Calculated properties

- Mo2NiB2 (space group Immm), (112) surface, ending in B over Mo: r2SCAN tensile surface stress averaged over directions 3.9 N/m